## gas-phase protolysis MoH2Cp2 + HI → MoHCp2I + H2
PW6B95-D3(BJ)//ωB97X-D3(BJ) results
remark: the same calculation in ωB97M-V missed its lab check on activation energies
ΔH‡ (298 K, singlet path, vs. separated reactants): 57.7 kJ/mol

## gaseous FeCpCl(CO), name: carbonylchloro(cyclopentadienyl)iron
binary-encounter-Bethe (BEB) theory on Hartree-Fock orbitals with an ωB97M-V threshold results
remark: not checked against measurements; Hartree-Fock's electronic state may differ from DFT's; a ground state's spin is unsure
electron-impact total ionization cross section (TICS) at 8 eV: 0.00666 Å²
electron-impact total ionization cross section (TICS) at 10 eV: 0.259 Å²
electron-impact total ionization cross section (TICS) at 12 eV: 1.09 Å²
electron-impact total ionization cross section (TICS) at 15 eV: 2.83 Å²
electron-impact total ionization cross section (TICS) at 20 eV: 6.23 Å²
electron-impact total ionization cross section (TICS) at 30 eV: 11.8 Å²

## SiO₂ (amorphous, Si:OH = 6:1, model formula Si₃₆O₇₅H₆), reaction Si-OH + NH3 → Si-NH2 + H2O of one molecule with one Si-OH bond, site-averaged over 3 representative bonds
r2SCAN+rVV10 results
remark: barely checked against measurements; the glass is a bond-switching model; probably about 0.2 eV too low, to judge by coupled cluster on molecules
ΔE‡ (relative to the separated gas molecule and glass): 1.23 eV
barrier to reaction from the molecule's energetically most favourable state beside the bond: 1.63 eV

## structurally rearranged OH-functionalized amorphous Al₂O₃ that has adsorbed 3.6 HCl molecules per square nanometer, 1.11 nm² surface cell
r2SCAN+rVV10 results
remark: a rebuilt layer, which a real surface needn't reach; one patch of a glass that a learned potential made
shift of the vacuum level from the unmodified surface, relative to the potential deep in the slab: 1.93 eV

## a-SiO₂ on a-InGaZnO₄, In atom (bonded to 4 O at 1.95 to 2.19 Å; 3.0 Å from the defect's centre; 0.4 Å into the amorphous SiO2 from the interface) at an O vacancy with added F (charge +1; 1.3 Å into the amorphous InGaZnO4 from the interface) in a stack
PBEsol ΔSCF on HSE06 geometries results
remark: atoms' shifts narrowly missed their lab check; one small model of the interface; includes a wider rearrangement of the stack
ΔEB(In 3d) relative to the same atom in the defect-free system: 0.81 eV
initial-state component of the In 3d CLS vs. the same atom in the defect-free cell: 0.79 eV
final-state (screening) contribution to the In 3d binding energy shift relative to the same atom in the defect-free structure: 0.02 eV

## wurtzite GaN with Mg on 16.7% of the cation sites and Hf on 16.7% of the cation sites, stress-free, one quasi-random Ga32Mg8Hf8N48 cell
HSE06 hybrid DFT results
remark: not checked against measurements
static k value perpendicular to the c-axis at fixed strain: 9.91
ε∥(0) for E ∥ c at fixed strain: 12.19

## Rh(CO)₂* dissociation into Rh(CO)* and CO* on Rh(211)
RPBE//rev-vdW-DF2 results
barrier height from the adsorbed reactant to the transition state: 0.20 eV

## alpha-quartz SiO₂, B–Ge complex (B_Si–Ge_Si), charge +1, spin 1, about C1 symmetry, nucleus: Si with 4 O at 1.59 to 1.69 Å, 1.69 Å from the atom with the most spin
DD-PBE0 on HSE06 geometries results
remark: HSE06, which gave the structure, may spread the hole too far
net spin within the atom's Voronoi cell: -0.009 electrons